Simulation summary

Formula & Symmetry & Functional & Result \\
\hline
Ge2O7S & Pmn21 & r²SCAN and r²SCAN+rVV10 & largest component of the Pockels tensor 2.87 pm/V; largest product of the cubed refractive index and the Pockels coefficient 12.1 pm/V; highest n³r normalized by the relative permittivity in the field direction 1.98 pm/V \\
Li2Fe3SnO8 & Cc & r²SCAN+U & average phonon frequency of the Li atoms 428 1/cm; average phonon frequency of the Fe atoms 255 1/cm; average phonon frequency of the Sn atoms 198 1/cm; average phonon frequency of the O atoms 429 1/cm \\